With transition-state theory on rev-vdW-DF2//r²SCAN+rVV10, we obtain for the reaction O-[C8H11O2Si]* + MoCl5 → O-MoCl4* + [C8H11O2Si]Cl at a full inhibitor layer of trimethoxy(phenyl)silane (bound by SiPh(OMe)3 + H* → SiC8H11O2* + CH4O; 2.1 per nm²) on amorphous SiO$_2$ surface with an OH density of 4.1 nm⁻² (in-plane cell area 1.45 nm², pressure of the gas 10 Pa) (remark: not checked against measurements; an unconfirmed saddle; one patch of a glass that a learned potential made; the slab has a lower form; with estimated vibrations) a decadic logarithm of the rate coefficient in s⁻¹ for reaction out of the adsorbed state at 400 °C of -4.1.
Calculations on the reaction AlMe3 → C3H8Al* + H* (by C-H scission; AlMe3 = trimethylaluminium) at a full inhibitor layer of acetic acid (bound by AcOH → C2H3O2* + ½ H2; 7.6 per nm²) on bare Ru(0001) (1.57 nm² cell, gas at 10 Pa) with transition-state theory on optB88-vdW//r²SCAN+rVV10 (remark: not checked against measurements; from a constrained structure, not a true saddle; the inhibitors move aside, over an unknown barrier; with estimated vibrations) yield a decadic logarithm of the rate coefficient in s⁻¹ for reaction out of the adsorbed state at 250 °C of -18.8.
Calculations on the reaction [C5H7O2]* + Ru(EtCp)2 → EtCp* + [C5H7O2]Ru(EtCp)* (Ru(EtCp)2 = bis(ethylcyclopentadienyl)ruthenium) at a full inhibitor layer of acetylacetone (enol) (bound by Hacac + OH* → C5H7O2* + H2O; 3.6 per nm²), less one molecule per cell, on amorphous Al$_2$O$_3$ surface with an OH density of 7.2 nm⁻² (in-plane cell area 1.11 nm², pressure of the gas 10 Pa) with transition-state theory on ωB97M-V//r²SCAN+rVV10 (remark: not checked against measurements; from a constrained structure, not a true saddle; one patch of a glass that a learned potential made; the slab has a lower form; with estimated vibrations) yield a decadic logarithm of the rate coefficient in s⁻¹ for reaction out of the adsorbed state at 250 °C of -46.6.
With transition-state theory on optB88-vdW//r²SCAN+rVV10, we obtain for the reaction HfCp2Me2 → Hf(C5H5)2Me* + Me* (HfCp2Me2 = bis(cyclopentadienyl)dimethylhafnium) at a full inhibitor layer of butylphosphonic acid (bound by BuPO3H2 → PC4H10O3* + ½ H2; 5.4 per nm²) on W (110), bare (in-plane cell area 1.48 nm², pressure of the gas 10 Pa) (remark: not checked against measurements; a surface atom is drawn up, over an unknown barrier; from a constrained structure, not a true saddle; its electronic state is in doubt; the inhibitors move aside, over an unknown barrier; with estimated vibrations) a decadic logarithm of the rate coefficient in s⁻¹ for reaction out of the adsorbed state at 250 °C of -100.7.
With transition-state theory on rev-vdW-DF2//r²SCAN+rVV10, we obtain for the reaction Ru(PhEt)(Et-chd) → RuC8H12(H)* + C8H10* (addition of the surface's N-H to its Et-chd ligand and its Ru, with what it took from the surface in brackets, in which further bonds part too; Ru(PhEt)(Et-chd) = (1-ethyl-1,4-cyclohexadiene)(ethylbenzene)ruthenium) on β-Si$_3$N$_4$(0001) with 6.0 OH/nm² and 6.0 NH/nm² (in-plane cell area 1.50 nm², pressure of the gas 10 Pa) (remark: this method missed its lab check on sticking probabilities; a higher saddle may lie on the way; a lower path may exist; a spin crossing wasn't calculated; the slab has a lower form; with estimated vibrations) a decadic logarithm of the rate coefficient in s⁻¹ for reaction out of the adsorbed state at 250 °C of -13.5.
With transition-state theory on optB88-vdW//r²SCAN+rVV10, we obtain for the reaction O-[C4H12NSi]* + Ru(EtCp)2 → O-Ru(EtCp)* + [C4H12NSi]EtCp (Ru(EtCp)2 = bis(ethylcyclopentadienyl)ruthenium) at a full inhibitor layer of bis(dimethylamino)dimethylsilane (bound by SiMe2(NMe2)2 + H* → SiC4H12N* + C2H7N; 1.7 per nm²) on amorphous HfO2 with 6.7 OH per nm² (1.19 nm² cell, gas at 10 Pa) (remark: not checked against measurements; from a constrained structure, not a true saddle; one patch of a glass that a learned potential made; with estimated vibrations) a decadic logarithm of the rate coefficient in s⁻¹ for reaction out of the adsorbed state at 250 °C of -36.6.
With transition-state theory on rev-vdW-DF2//r²SCAN+rVV10, we obtain for the reaction [C6H6N]* + HfCp(NMe2)3 → NMe2* + [C6H6N]Hf(C5H5)(NMe2)2 (HfCp(NMe2)3 = (cyclopentadienyl)tris(dimethylamido)hafnium) at a full inhibitor layer of aniline (bound by aniline → C6H6N* + ½ H2; 5.4 per nm²), less one molecule per cell, on Cu (111), bare (in-plane cell area 1.48 nm², pressure of the gas 10 Pa) (remark: not checked against measurements; a higher saddle may lie on the way; a surface atom is drawn up, over an unknown barrier; an inhibitor lifts off the surface, over an unknown barrier; from a constrained structure, not a true saddle; the true top may be higher; with estimated vibrations) a decadic logarithm of the rate coefficient in s⁻¹ for reaction out of the adsorbed state at 250 °C of -13.2.
With transition-state theory on optB88-vdW//r²SCAN+rVV10, we obtain for the reaction MoOCl4 → MoCl4* + O* at a full inhibitor layer of acetylacetone (enol) (bound by Hacac → C5H7O2* + ½ H2; 3.3 per nm²) on Mo (110), bare (in-plane cell area 1.54 nm², pressure of the gas 10 Pa) (remark: not checked against measurements; each molecule is taken to wait as the bound ion; from a constrained structure, not a true saddle; the adsorbed precursor is ionized, so this holds only at about one per cell; the inhibitors move aside, over an unknown barrier; with estimated vibrations) a decadic logarithm of the rate coefficient in s⁻¹ for reaction out of the adsorbed state at 400 °C of 0.8.